We ran r²SCAN on an extra Al atom in hydrogenated amorphous silicon, with 10% H (charge +1, mean over cells' lowest sites) (remark: this method missed its lab check; a learned potential made the glass) and found that its nearest-neighbor distance of Al is 2.22 angstrom.
We ran r²SCAN on Al interstitial at the Lomer dislocation in Si (silicon) (Fd-3m) (Burgers vector 1/2⟨110⟩, line along ⟨110⟩, glide plane (001), core structure: 5/7 ring, one defect per 15.4 Å of line) (remark: the crystal between the cell's cores is strongly sheared) and found that its shortest interatomic distance to Al at the core in charge state -1 is 2.57 angstrom, its q_Löwdin(Al) at the dislocation core, defect charge q = -1 is 0.06 e, its distance r from the core center, most stable site, charge state -1 is 2.9 angstrom and its excess Voronoi volume, in the undecorated dislocation core, of the lowest-energy site for defect charge -1 is 13.6 %.
When an Al atom inserted into amorphous Y<sub>2</sub>Si<sub>2</sub>O<sub>7</sub> (q = +3, ensemble mean over amorphous models, lowest-energy site in each) is calculated with r²SCAN (remark: this method missed its lab check; a learned potential made the glass), the nearest-neighbor distance of Al is 1.80 angstrom.
We ran r²SCAN on an extra Al atom in organosilicate glass (SiCOH) with CH2 as a quarter of its bridges (charge +1, mean over cells' lowest sites) (remark: this method missed its lab check; the glass is a bond-switching model) and found that its nearest-neighbor distance of Al is 1.57 angstrom.
When an extra Al atom in organosilicate glass (SiCOH) with one methyl group to three Si (charge +2, mean over cells' lowest sites) is calculated with r²SCAN (remark: this method missed its lab check; the glass is a bond-switching model), the nearest-neighbor distance of Al is 1.83 angstrom.
We ran r²SCAN on an extra Al atom in porous organosilicate glass (SiCOH) with two methyl groups to three Si (charge 0, mean over cells' lowest sites) (remark: this method missed its lab check; the glass is a bond-switching model) and found that its nearest-neighbor distance of Al is 1.68 angstrom.
When substitutional Al on the C sublattice at an anti-phase boundary on (110) in SiC (silicon carbide) (F-43m) (with an in-plane translation away from the ideal structure, q = -1) is calculated with r²SCAN, the nearest-neighbour distance of Al at the site closest to the fault plane is 1.875 angstrom and the shortest bond length of Al in the bulk-like region away from the fault is 2.181 angstrom.
When an extra Al atom in amorphous SiOₓ with x = 1.5 (q = +1, ensemble mean over amorphous models, lowest-energy site in each) is calculated with r²SCAN (remark: this method missed its lab check; the glass is a bond-switching model), the nearest-neighbor distance of Al is 1.69 angstrom.
We ran r²SCAN on an extra Al atom in hydrogenated amorphous silicon nitride (SiN:H) with 20% H (charge +3, mean over cells' lowest sites) (remark: this method missed its lab check; the glass is a bond-switching model; the guest binds to a flaw of the glass in some cells) and found that its nearest-neighbor distance of Al is 1.81 angstrom.
We ran r²SCAN on an extra Al atom in low-density amorphous SiO<sub>2</sub> (q = 0, ensemble mean over amorphous models, lowest-energy site in each) (remark: this method missed its lab check; the glass is a bond-switching model) and found that its nearest-neighbor distance of Al is 1.69 angstrom.